First-principles data

At the binary-encounter-Bethe (BEB) theory on G0W0 levels//ωB97X-D3(BJ) level, gaseous Co(CO)(NO)(CNMe) (name: carbonyl(methyl isocyanide)(nitrosyl)cobalt) (remark: not checked against measurements; spin-contaminated) shows a total ionization cross section at an incident electron energy of 50 eV of 15.6 Å², a total ionization cross section at an incident electron energy of 70 eV of 17.2 Å², a total ionization cross section at an incident electron energy of 100 eV of 17.6 Å², a total ionization cross section at an incident electron energy of 200 eV of 15.2 Å², a total ionization cross section at an incident electron energy of 500 eV of 9.74 Å² and a total ionization cross section at an incident electron energy of 1000 eV of 6.14 Å².
According to DD-PBE0 on HSE06 geometries, osmium incorporated on the zirconium sublattice in monoclinic zirconium oxide (P2$_1$/c, no. 14) (charge +3, spin 1/2, about C1 symmetry, nucleus: Os with 7 O at 1.82 to 2.20 Å, part of the defect and with the most spin) (remark: transition-metal guests' couplings missed their lab check; much of the isotropic part may be the PAW potential's error; the PAW potential made test molecules' isotropic parts too large; the orbital term is left out, and may be large; the isotropic part lacks core polarization) has an A$_{iso}$(¹⁸⁹Os) of -301 MHz.
At the HISS level, an interstitial H atom close to the interface of amorphous HfO$_2$ with single-layer WSe$_2$ (0.3 Å into the monolayer WSe2 from interface 2, bonded to 1 O at charge +1, bonded to 1 Se at charge -1) (remark: one site in one model; shallow levels aren't counted; includes a wider rearrangement of the stack; the defect moves or rebonds away from this site; its depth differs with its charge) shows an equilibrium defect charge for any Fermi-level position within the band gap of monolayer WSe$_2$ of 1 e.
According to ωB97M-V/C-PCM//B3LYP-D4, the aqueous cleavage of the Ge-H bond of Ge(GeH3)(SiH3)2-H (a cluster model of SiGe) by HF (3 further explicit waters, etchant at 1 mol/L, direct path with no adduct) (remark: this method missed its lab check) has a relative Gibbs energy of the pre-reactive complex (25 °C, separated reactants as zero) of 44.5 kJ/mol, a Gibbs free energy of activation for Ge–F bond formation, Ge–H bond cleavage and H transfer at 25 °C relative to the separated reactants of 171.8 kJ/mol and a ΔG of the product complex vs. separated reactants (25 °C) of 27.8 kJ/mol.
At the HSE06 ΔSCF on r²SCAN+rVV10 geometries level, a C atom (in CH3; bonded to 3 H, and to O of the surface) of reacted GaMe3 (split into C2H6Ga (on O) and CH3O (with O from the slab, with no bond to the surface)) on clean (111) surface of Cu$_2$O (coverage 0.81 per nm²) (remark: its lab check passed, but had no case like this; another termination may be more stable; the surface is metastable, as it has a lower form; includes a rearrangement of the slab; other products may be lower; less sure, as electrons probably drifted into a level that the hole pulls down) shows a binding energy E$_b$ of the carbon 1s level with respect to the vacuum level of the surface without adsorbates (calibrated to one measured line) of 291.15 eV.
According to hybrid DFT (HSE06), chromium incorporated on the hafnium sublattice in hafnium zirconate (HfZrO$_4$) (Pc, no. 7) (polar orthorhombic phase, Hf and Zr in alternate (001) planes, charge -1, spin 3/2, about C1 symmetry) has a total chromium spin population of 2.89 electrons, a total hafnium spin population of 0.01 electrons, a total oxygen spin population of 0.08 electrons and a total zirconium spin population of 0.02 electrons.
At the PBEsol on rescaled r²SCAN geometries level, a free-standing 1.05 nm thick (001) film of Ni2Si (Pnma) (18 atomic layers, both faces Ni-terminated and cut 0.64 Å above the next Si layer) (remark: this method missed its lab check on elements' work functions) shows a WF of 4.74 eV.
At the r²SCAN-D4//ωB97X-D3(BJ) level, the product complex of the gas-phase ligand exchange Ti(N(CH3)2)3Cp + AlCl3 → Ti(N(CH3)2)3Cl + AlCpCl2 (singlet) (remark: not checked against measurements) shows a relative enthalpy at 298 K (vs. separated reactants) of -59.5 kJ/mol.
According to DFT (r2SCAN), InAlP2 (P-4m2) with Cd on 6.25% of the Al sites (6.8×10²⁰ cm⁻³) (ordered alloy, periodic array of neutral dopants, at the undoped r2SCAN lattice) (remark: not checked against measurements) has a change in Fermi level penetration into the valence band caused by the spin–orbit interaction (undoped host, rigid-band model, matched hole concentration) of 0.025 eV.
According to r²SCAN+rVV10, the reaction La(HCOO)* + 2 Cl* → La vacancy + LaCl2(HCOO)(g) at a top La atom (originally bonded to 8 Cl) on (10$\bar{1}$0) surface of LaCl$_3$ (1.96 nm² cell) (remark: not checked against measurements) has a ΔE$_{des}$ of the etch product of 5.03 eV.
According to LAK on r²SCAN geometries, an O atom (bonded to 2 In, 1 Ga and 1 Zn; 2.89 Å from the defect) at interstitial H (charge -1; as H on metal; nearest metals Zn at 1.6 Å, In at 1.9 Å, Zn at 2.5 Å, Ga at 3.5 Å and Ga at 3.5 Å) in glassy InGaZnO$_4$ (remark: such values missed their lab check; a learned potential made the glass; usually not the lowest form at this charge) has an electric quadrupole coupling constant C_Q of the O-17 nucleus of 2.67 MHz.
At the DFT (r2SCAN) level, a Ga atom (bonded to 4 O; 3.51 Å from the defect) at an O vacancy holding two H (charge +2; as one H on metal and a hydroxyl; the missing O was bonded to 3 Ga; nearest metals Ga at 1.9 Å, Ga at 2.0 Å, Ga at 2.4 Å, In at 3.3 Å and Ga at 3.3 Å) in non-crystalline In-Ga oxide of metal composition In:Ga = 1:1 (remark: such values missed their lab check; a learned potential made the glass) shows a ⁷¹Ga quadrupole coupling C_Q (eQV_zz/h) of 13.2 MHz and an asymmetry parameter η of the electric field gradient tensor of 0.54.
According to LAK ΔSCF on r²SCAN geometries, an O atom (neighbours In at 2.13 Å (which has 6 O), In at 2.13 Å (6 O), In at 2.14 Å (5 O), In at 2.45 Å (6 O)) in non-crystalline In-Ga oxide of metal composition In:Ga = 2:1 (defect-free, quenched sample 7) (remark: not checked against measurements; a learned potential made the glass) has a core-electron binding energy shift ΔCEBE of O 1s from the O mean in the defect-free film of -0.07 eV.
According to harmonic transition-state theory on rev-vdW-DF2, the reaction Co(acac)2* → Co(acac)* + acac* on Co/Si-terminated CoSi(100) precovered with 20.5 Co per nm² (1.56 nm² cell, acac: acetylacetonate) (remark: this method missed its lab check on clean surfaces' barriers; only an estimate, as no saddle converged; may be too fast, as any rise to the separated fragments isn't counted) has a log10(k$_f$/s⁻¹) at 200 °C of 0.9, a log10(k$_f$/s⁻¹) at 300 °C of 3.0, a log10(k$_f$/s⁻¹) at 400 °C of 4.4 and a log10 of the reaction probability per incident gas molecule at 300 °C of 0.0.
At the DFT (PBEsol) level, single-layer NbOI$_2$-type NbOClI with Cl up and I down (in a form with no polar shift, on the polar form's lattice) (remark: not checked against measurements) shows an E$_{rel}$ (reference: polar structure) of 8.98 meV per 8-atom cell.
According to one-shot HSE06 on r²SCAN+rVV10 orbitals and geometries, a freestanding HfO$_2$ membrane with (001) faces and 6 cation layers, derived from the antipolar orthorhombic Pbca polymorph (indexed on a 10.0 × 5.2 × 5.0 Å cell, with 2 H2O taken up on each face per 52 Å² cell) (remark: the same calculation in r2SCAN+rVV10 missed its lab check; the bare film is only metastable) has an integral adsorption energy per H$_2$O, starting from the uncovered film (negative for exothermic uptake) of -1.710 eV.
According to HSE06+rVV10 on r²SCAN+rVV10 geometries, 1T-SnS$_2$ monolayer, free-standing, with one top-side S point vacancy and one Mo atom (remark: not checked against measurements) has a permeation barrier across the sheet, referenced to the lowest-energy site of 1.89 eV.
At the optB88-vdW//rev-vdW-DF2 level, the reaction Si2Cl6* → 2 SiCl3* on Si-terminated CoSi2(111) precovered with 3.4 acac per nm² (1.49 nm² cell, acac: acetylacetonate) (remark: the same calculation in rev-vdW-DF2 missed its lab check on clean surfaces' barriers; the layer has a lower arrangement that the search missed; counts from the reactant's rearranged layer; the top may be too high, as its layer is in a higher form than the reactant's; the barrier may be too low, as DFT didn't follow the whole path) shows a transition-state level on the energy profile, with the gas-phase reactant as zero of 0.29 eV.
At the HSE06 ΔSCF on r²SCAN+rVV10 geometries level, a C atom (in C2H6N; bonded to 3 H and N; one of 2 alike) of the adsorbed product of the step Hf(NMe2)4 → Hf(NMe2)3* + NMe2* on clean (110) surface of InAs (coverage 0.64 per nm²) (remark: not checked against measurements; the product may have lower forms) shows a core-level shift of C 1s, referenced to C bonded to 3 H and N in isolated Hf(NMe2)4, mean of 8 such atoms of -1.61 eV.
At the PBEsol on HSE06 geometries level, a complex of yttrium incorporated on the aluminum sublattice and an oxygen vacancy in alpha-aluminium oxide (R$\bar{3}$c, no. 167) (charge -1, spin 1/2, about C1 symmetry) shows a total aluminum spin population of 0.38 electrons, a total oxygen spin population of 0.27 electrons and a total yttrium spin population of 0.35 electrons.
At the RPBE on r²SCAN geometries level, bismuth incorporated on the molybdenum sublattice in molybdenum hemicarbide (Mo$_2$C) (Pbcn, no. 60) (remark: not checked against measurements) shows a dissolution energy of Bi with elemental bulk Bi and Mo as reference states of 5.28 eV.
At the DFT (r2SCAN) level, a free-standing 0.64 nm thick (110) film of triniobium aluminide (Nb$_3$Al) (Pm$\bar{3}$n, no. 223) (7 atomic layers, both faces Nb-terminated and cut 0.92 Å above the next Al layer, 300 K, current along [001]) (remark: not checked against measurements) shows a ballistic conductance per width G/W at -0.2 eV relative to the Fermi level of 5.48 G₀/nm, a ballistic conductance per width G/W at -0.1 eV relative to the Fermi level of 4.54 G₀/nm, a ballistic conductance per width G/W at +0.1 eV relative to the Fermi level of 3.79 G₀/nm and a ballistic conductance per width G/W at +0.2 eV relative to the Fermi level of 3.60 G₀/nm.
According to optB88-vdW//rev-vdW-DF2, the reaction TiCpCl3* → Ti(cyclo[CCHCHCHCH])Cl3* + H* on Si/Ti-terminated C54-TiSi2(131) (axes a < b < c) (remark: this method puts whole depositions too far uphill; an adsorbate's ring lies on the surface, and has nearly left its metal; close to its periodic image, so may depend on the cell's size) has an energy of reaction with all species adsorbed separately of 0.06 eV.
According to HISS + transition-state theory with a kT/h prefactor, a regular O atom near the interface of SiO2 on Si(110) (0.7 Å into the amorphous SiO2 from interface 1, total charge +1, reaction: H in a bond of the channel → H on the interface's O) (remark: one path at one site in one model; the reactants have a lower arrangement; not checked against measurements) has a common logarithm of the forward rate coefficient in s⁻¹, with zero-point correction, at 125 °C of -5.9 and a common logarithm of the forward rate coefficient in s⁻¹, with zero-point correction, at 400 °C of 2.0.